Computed values

Within SCAN+rVV10, silver on the palladium site (site 1 of 7) in ZnPd14As (space group Amm2, no. 38) (1 in 28) is found to have a density of states within about 0.4 eV of the Fermi energy of 1.000 states/eV per atom.

A neutral tin antisite on the indium site in SnIn3 (space group Pm-3m, no. 221) (32-atom cell) was studied in HSEsol (remark: doubtful), where its density of states within about 0.4 eV of the Fermi energy equals 0.468 states/eV per atom.

Ir substituting for Ga in V2GaC (space group P63/mmc) (1 in 8) was studied in HLE17, where its density of states within about 0.4 eV of the Fermi energy equals 0.679 states/eV per atom.

A neutral V-on-Nb antisite (site 3 of 3) in Nb3V2C2N3 (space group P3m1) (40-atom cell) was studied in vdW-DF-cx, where its density of states within about 0.4 eV of the Fermi energy equals 0.560 states/eV per atom.

A neutral vacancy on the titanium sublattice in NbTaTi2C4 (space group I4/mmm, no. 139) (32-atom cell, from the pure elements) was studied in r2SCAN+SOC, where its ΔEf equals 6.5 eV.

Within WC, a neutral vacancy on the iodine sublattice (next to 2 Ag) in AgBaI3 (space group C2/m, no. 12) (30-atom cell) (remark: doubtful: the moment doesn't fit the electron count, so bands are partly filled on this k-mesh) is found to have a cell spin magnetic moment of 0.652 Bohr magnetons and a highest spin moment of any atom of 0.138 Bohr magnetons.

The (001) surface of YMoO3 (space group Pnma) (10.4 Å film) was studied in DFT (LDA) (remark: not the ground state; doubtful), where its vacuum work function equals 3.2 eV.

Within BEEF-vdW, the (001) surface of Pt2AuZn6 (space group C2/m) (15.7 Å film) is found to have a density of states within about 0.2 eV of the Fermi energy of 0.236 states/eV per atom.

Within DFT (LDA), TiHf6N7 (space group R-3m, no. 166) is found to have a density of states within about 0.4 eV of the Fermi energy of 0.323 states/eV per atom.

Within rev-vdW-DF2, Si2Sb2TeS5 (space group P1, no. 1) is found to have a median optical transition energy of 3.264 eV, a SiSbTe3–SiSbS3 mixing energy (R-3 endmembers as reference) of 7.007 meV atom⁻¹ and a harmonic mean of the directional hole effective masses of 0.869 m0.

Tl3Ca(111) (space group Pm-3m, no. 221) (16.5 Å film) was studied in DFT-r2SCAN, where its surface energy γ equals 0.4 J/m^2.

Lead on the palladium site in PdTe5 (space group P2/m, no. 10) (1 in 4) was studied in DFT-r2SCAN, where its cell parameter a equals 5.303 Å, its unit-cell parameter b equals 4.243 Å, its unit-cell parameter c equals 8.211 Å, its avg. dopant–NN distance (6 neighbors) equals 3.132 Å and its lattice volume change on a per-atom basis equals 3.930 %.

Within DFT-HSE06, AuSrP(11-20) (space group P-6m2, no. 187) (6.4 Å film) is found to have an ionization potential (IP) of 4.1 eV.

A sheet of Pt3S2Te2Se2 was studied in DFT-r2SCAN, where its E_vac − E_CBM equals 4.4 eV.

Within DFT-PBEsol, InAu5PdSb (space group Amm2, no. 38) is found to have an atomic volume of 18 Å³/atom.

vacancy-ordered double perovskite PdRb2Br6(110) (3.6 Å film) was studied in DFT-PBEsol, where its surface energy γ equals 0.1 J/m^2.

V5Al (space group Cmmm) was studied in DFT-r2SCAN, where its density of states within about 0.2 eV of the Fermi energy equals 0.891 states/eV per atom.

Palladium on the indium site in Ni3Sn-type InTi3 (1 in 6) was studied in DFT (LDA) (remark: doubtful: it includes the strain energy of another functional's geometry), where its substitution energy equals 0.3 eV.

Within DFT-PBEsol, Cr4ZnMnS8 (space group F-43m, no. 216) is found to have a highest spin moment of any atom of 3.729 Bohr magnetons.

Within HISS+SOC, AgScTe2(001) (space group P-421m, no. 113) (18.2 Å film) (remark: doubtful: it includes the strain energy of another functional's geometry) is found to have a surface energy γ of 0.3 J/m^2.

Indium on the zinc site in ZnIr2Fe (space group P4/mmm, no. 123) (1 in 8) was studied in DFT-PBEsol, where its cell parameter a equals 2.726 Å, its unit-cell parameter c equals 7.168 Å, its avg. dopant–NN distance (12 neighbors) equals 2.760 Å and its lattice volume change on a per-atom basis equals 1.627 %.

rosiaite-type MnSb2O6(11-20) (5.2 Å film) was studied in DFT-HSE06 (remark: doubtful: the cell's symmetry or starting geometry may have kept it from a lower structure), where its E_vac − E_CBM equals 5.6 eV.

Ca4Mg2As2BiSb (space group Cm, no. 8) was studied in PET-OMAD-S+D3(BJ) (machine-learned potential), where its atomic volume equals 26 Å³/atom.

Within DFT-HSE06, Ti substituting for W in NbWMo2 (space group F-43m) (1 in 8) is found to have a density of states within about 0.4 eV of the Fermi energy of 0.463 states/eV per atom.